Computed values

* SrMg6La5, (001) film, about 8 Å thick ({110} on the underlying cubic axes), with Lu for the outermost La: HSE06 WF 3.38 eV
* orthorhombic BNU [Cmcm], (100) surface plane, 5.3 Å film: PBEsol WF 3.41 eV
* tetragonal Fe2GaTi3 [P4/mmm], (110) surface plane, 8.2 Å film: PBEsol WF 4.39 eV
* CaMg3 [P63/mmc], (10-11) surface, 11.8 Å film: PBEsol WF 3.49 eV
* hexagonal CrRu3 [P-6m2], (11-20) surface plane, 8.0 Å film: r2SCAN WF 4.37 eV
* tetragonal Hf4NiSi [P4/mcc], (101) surface plane, 6.0 Å film: PBEsol WF 3.70 eV
* rhombohedral PTeY2 [R-3m], (11-20) surface plane, 6.1 Å film: GAM WF 3.29 eV
* YAg2Al [Fm-3m], (110) surface, 11.9 Å film: HSE06 WF 3.58 eV
* orthorhombic MoP2 [Cmc21], (100) surface plane, 4.7 Å film: HSE06 WF 4.31 eV
* Y3RuIn3Ge2 [P-62m], (10-10) surface, 12.5 Å film: MS0 WF 3.15 eV
* monoclinic BaPd2SbSn [P21/m], (010) surface plane, 4.7 Å film: r2SCAN WF 3.63 eV
* Y3ScAg2 [P4/mmm], (101) surface, 6.8 Å film: r2SCAN WF 3.31 eV
* monoclinic Au2Ba8P [C2/m], (100) surface plane, 19.9 Å film: PBEsol WF 2.42 eV
* tetragonal Al2CaRh2 [P4/mbm], (100) surface plane, 3.7 Å film: r2SCAN WF 4.19 eV
* NOSbTh2, (100) film, about 10 Å thick, with Ce for the outermost Th: PBEsol WF 2.91 eV
* SrPd2In [P63/mmc], (10-10) surface, 7.9 Å film: PBEsol WF 3.37 eV